Calculations on a Ga atom (bonded to 5 O at 1.83 to 2.18 Å) in a-InGaZnO4 obtained at a quenching rate of 3 K ps⁻¹ (quenched structure 5, no defects) with LAK on r2SCAN geometries (remark: such values missed their lab check; a learned potential made the glass) yield a quadrupole coupling C_Q of ⁷¹Ga of 12.5 MHz.
Calculations on a Ga atom (bonded to 4 O at 1.80 to 1.96 Å) in amorphous In-Ga-O with In:Ga = 1:1 (quenched structure 3, no defects) with LAK on r2SCAN geometries (remark: such values missed their lab check; a learned potential made the glass) yield a quadrupole coupling C_Q of ⁷¹Ga of 23.5 MHz.